With r2SCAN, we obtain for MgBa<sub>2</sub> (No. 123) a ħω_p of 2.57 eV, a v<sub>F</sub>,rms of 3.70 ×10⁵ m/s, a ρ·λ of 30.4 ×10⁻¹⁶ Ω m², a minimum plasma energy ħω_p of 1.90 eV, a maximum plasma frequency of 2.85 eV and a resistivity–mean free path product along the best axis of 24.4 ×10⁻¹⁶ Ω m². With r2SCAN, we obtain for Ni<sub>14</sub>CoV (No. 38) a ħω_p of 3.63 eV, a v<sub>F</sub>,rms of 2.18 ×10⁵ m/s, a ρ·λ of 9.97 ×10⁻¹⁶ Ω m², a minimum plasma energy ħω_p of 3.00 eV, a maximum plasma frequency of 4.01 eV and a resistivity–mean free path product along the best axis of 8.01 ×10⁻¹⁶ Ω m². Calculations on GaMgY (No. 189) with r2SCAN yield a ħω_p of 1.50 eV, a v<sub>F</sub>,rms of 4.41 ×10⁵ m/s, a ρ·λ of 103 ×10⁻¹⁶ Ω m², a minimum plasma energy ħω_p of 1.11 eV, a maximum plasma frequency of 2.06 eV and a resistivity–mean free path product along the best axis of 57.3 ×10⁻¹⁶ Ω m². Calculations on AuMg<sub>3</sub>Ba (No. 11) with r2SCAN yield a ħω_p of 3.73 eV, a v<sub>F</sub>,rms of 5.60 ×10⁵ m/s, a ρ·λ of 21.1 ×10⁻¹⁶ Ω m², a minimum plasma energy ħω_p of 3.56 eV, a maximum plasma frequency of 3.94 eV and a resistivity–mean free path product along the best axis of 19.9 ×10⁻¹⁶ Ω m². With r2SCAN+rVV10, we obtain for Y<sub>4</sub>SrSe<sub>5</sub> (No. 12) a ħω_p of 3.66 eV, a v<sub>F</sub>,rms of 5.65 ×10⁵ m/s, a ρ·λ of 22.1 ×10⁻¹⁶ Ω m², a minimum plasma energy ħω_p of 2.62 eV, a maximum plasma frequency of 4.60 eV and a resistivity–mean free path product along the best axis of 15.7 ×10⁻¹⁶ Ω m². Calculations on Pd<sub>8</sub>P (No. 139) with r2SCAN yield a ħω_p of 4.54 eV, a v<sub>F</sub>,rms of 3.04 ×10⁵ m/s, a ρ·λ of 8.55 ×10⁻¹⁶ Ω m², a minimum plasma energy ħω_p of 4.43 eV, a maximum plasma frequency of 4.75 eV and a resistivity–mean free path product along the best axis of 8.31 ×10⁻¹⁶ Ω m². Calculations on NbGa<sub>2</sub>Ba<sub>3</sub>O<sub>9</sub> (No. 164) with r2SCAN yield a ħω_p of 1.27 eV, a v<sub>F</sub>,rms of 2.00 ×10⁵ m/s, a ρ·λ of 64.3 ×10⁻¹⁶ Ω m², a minimum plasma energy ħω_p of 0.38 eV, a maximum plasma frequency of 1.53 eV and a resistivity–mean free path product along the best axis of 44.6 ×10⁻¹⁶ Ω m². With r2SCAN, we obtain for Y<sub>8</sub>As<sub>4</sub>S<sub>3</sub> (No. 12) a ħω_p of 3.02 eV, a v<sub>F</sub>,rms of 4.24 ×10⁵ m/s, a ρ·λ of 25.8 ×10⁻¹⁶ Ω m², a minimum plasma energy ħω_p of 2.91 eV, a maximum plasma frequency of 3.12 eV and a resistivity–mean free path product along the best axis of 24.0 ×10⁻¹⁶ Ω m². Calculations on Mo2IrB2 (P4/mbm) with r2SCAN yield a ħω_p of 3.75 eV, a v<sub>F</sub>,rms of 4.05 ×10⁵ m/s, a ρ·λ of 15.3 ×10⁻¹⁶ Ω m², a minimum plasma energy ħω_p of 2.73 eV, a maximum plasma frequency of 4.17 eV and a resistivity–mean free path product along the best axis of 12.8 ×10⁻¹⁶ Ω m². With r2SCAN, we obtain for MgSn2 (R-3m) a ħω_p of 4.65 eV, a v<sub>F</sub>,rms of 8.89 ×10⁵ m/s, a ρ·λ of 21.3 ×10⁻¹⁶ Ω m², a minimum plasma energy ħω_p of 4.30 eV, a maximum plasma frequency of 5.27 eV and a resistivity–mean free path product along the best axis of 16.5 ×10⁻¹⁶ Ω m². With r2SCAN, we obtain for EuPd (Cmcm) a ħω_p of 1.61 eV, a v<sub>F</sub>,rms of 1.88 ×10⁵ m/s, a ρ·λ of 48.9 ×10⁻¹⁶ Ω m², a minimum plasma energy ħω_p of 1.49 eV, a maximum plasma frequency of 1.68 eV and a resistivity–mean free path product along the best axis of 38.7 ×10⁻¹⁶ Ω m². Calculations on GaRhRuTa (No. 119) with r2SCAN yield a ħω_p of 4.61 eV, a v<sub>F</sub>,rms of 6.78 ×10⁵ m/s, a ρ·λ of 15.8 ×10⁻¹⁶ Ω m², a minimum plasma energy ħω_p of 1.59 eV, a maximum plasma frequency of 7.66 eV and a resistivity–mean free path product along the best axis of 5.74 ×10⁻¹⁶ Ω m². With r2SCAN+rVV10, we obtain for Sr<sub>5</sub>Ge<sub>2</sub>P<sub>6</sub> (No. 55) a ħω_p of 0.38 eV, a v<sub>F</sub>,rms of 2.68 ×10⁵ m/s, a minimum plasma energy ħω_p of 0.17 eV, a maximum plasma frequency of 0.53 eV and a resistivity–mean free path product along the best axis of 552 ×10⁻¹⁶ Ω m². Calculations on NbMoTe4 (C2/m) with r2SCAN+rVV10 yield a ħω_p of 2.18 eV, a v<sub>F</sub>,rms of 3.51 ×10⁵ m/s, a ρ·λ of 39.6 ×10⁻¹⁶ Ω m², a minimum plasma energy ħω_p of 0.71 eV, a maximum plasma frequency of 3.03 eV and a resistivity–mean free path product along the best axis of 23.6 ×10⁻¹⁶ Ω m². Calculations on ZnHf<sub>2</sub>N (No. 194) with r2SCAN yield a ħω_p of 3.90 eV, a v<sub>F</sub>,rms of 4.98 ×10⁵ m/s, a ρ·λ of 17.4 ×10⁻¹⁶ Ω m², a minimum plasma energy ħω_p of 2.69 eV, a maximum plasma frequency of 4.38 eV and a resistivity–mean free path product along the best axis of 14.1 ×10⁻¹⁶ Ω m². Calculations on GaMn<sub>2</sub>N (No. 12) with r2SCAN yield a ħω_p of 3.59 eV, a v<sub>F</sub>,rms of 3.75 ×10⁵ m/s, a ρ·λ of 16.1 ×10⁻¹⁶ Ω m², a minimum plasma energy ħω_p of 3.00 eV, a maximum plasma frequency of 3.92 eV and a resistivity–mean free path product along the best axis of 12.5 ×10⁻¹⁶ Ω m².